Calculated properties

PtTe [R-3m, no. 166] / SevenNet-l3i5 (machine-learned potential) / formation energy: -0.4 eV/atom
Al2GaP2As [P3m1, no. 156], (11-20) slab, 5.9 Å film / PBEsol+D3(BJ) / calculated band gap: 0.3 eV
In4AlP5 [Cm, no. 8], neutral missing In atom (site 1 of 4), 30-atom cell, from the pure elements / SevenNet-0 (machine-learned potential) / formation energy: 2.7 eV
InAlN2 [P3m1, no. 156], under +1.6% of biaxial strain in the (0001) plane (on the ordered crystal's own axes) / PBEsol / lattice constant a: 3.360 Å / lattice constant c: 5.397 Å